DFT results

Q: What does r2SCAN+rVV10 give for the reaction B(CH3)3(g) → B(CH3)2* + CH3* (dissociative adsorption; the two halves go to the two atoms of one dimer) at whichever two nearby dimer atoms give the lowest path (bare Si and bare Si) on clean Si(001)-(2×1) surface (calculated in a cell of 2.36 square nanometers) (remark: so low a frequency is only rough)?
A: The transition-state ν_imag (lower bound) is 125 1/cm.

Task: estimate the LDA result for monoclinic (P21/c) Hf0.5Zr0.5O2 with Sr on 6.25% of the cation sites and Ta on 12.5% of the cation sites (stress-free, one quasi-random Hf13Zr13Ta4Sr2O64 cell) (remark: not checked against measurements).
Answer: calculated band gap (counting any defect levels) 3.46 eV